Computed values

Rh2O3(II)-type Fe2O3 (Pbcn) / r²SCAN+U / formation energy -1.6 eV/atom; vs measured: Fe2O3 (α, haematite, corundum type, R-3c): formation enthalpy = -822 kJ/mol (298 K)
CrB-type YSi (Cmcm) / r²SCAN / formation energy -0.9 eV/atom; vs measured: formation enthalpy = -135 kJ/mol (298 K)
CaOSZn (P6_3mc) / r²SCAN / formation energy -2.1 eV/atom
magnesium zinc oxide (MgZnO2) (Pna2_1) / HSE / formation energy -2.1 eV/atom
magnesium cadmium selenide (Mg4CdSe5) (I-4) / r²SCAN+rVV10 / formation energy -1.3 eV/atom
alpha-As2Te3 (C2/m) / r²SCAN+rVV10 / formation energy 0.0 eV/atom; vs measured: formation enthalpy = -9 kcal/mol (298 K)
yttrium cobalt germanide (Y3Co2Ge3) (Cmcm) / r²SCAN / formation energy -0.7 eV/atom
GdGeNaO4 (Pnma) / r²SCAN / formation energy -2.6 eV/atom
scandium indium sulfide (Sc2InS) (R-3m) / r²SCAN / formation energy -1.3 eV/atom
barium cadmium oxide (BaCd2O3) (Immm) / HSE / formation energy -1.6 eV/atom
zinc manganese gallium sulfide (ZnMnGa4S8) (P-4) / r²SCAN+rVV10 / formation energy -0.9 eV/atom
magnesium scandium oxide (MgSc2O4) (Fd-3m) / r²SCAN / formation energy -3.6 eV/atom
magnesium cadmium telluride (MgCdTe2) (P-4m2) / r²SCAN / formation energy -0.8 eV/atom
copper magnesium aluminum selenide (CuMg2AlSe4) (I-4) / r²SCAN / formation energy -1.1 eV/atom
hafnium platinum phosphide (HfPt5P) (P4/mmm) / r²SCAN / formation energy -0.9 eV/atom
K3S4Sb (Cmc2_1) / r²SCAN+rVV10 / formation energy -1.1 eV/atom